Task: estimate the PBEsol on HSE06 geometries result for the Hf-Zr pair (Hf_Al–Zr_Al) in wurtzite AlN (P6_3mc) (charge 0, spin 1, about Cs symmetry, nucleus: Zr with 5 N at 2.09 to 2.79 Å, part of the defect and with the most spin) (remark: not checked against measurements; the ground state is unsure).
Answer: quadrupole coupling eQVzz/h of ⁹¹Zr -24.9 MHz

Q: What does RPBE on rescaled PBEsol geometries give for a freestanding 0.69-nm-thick (100)-oriented thin film of cubic Ni (Fm-3m) (4 atomic layers, 300 K, current along [001]) (remark: not checked against measurements)?
A: The ballistic conductance per width is 14.4 G₀/nm, the ballistic conductance per cross-sectional area is 1.57 ×10¹⁵ S/m², the ratio to the bulk's ballistic conductance per area is 0.889, the ratio to the bulk's conductivity (at the same constant relaxation time) is 0.863 and the share of the ballistic conductance in the majority spin channel is 30 %.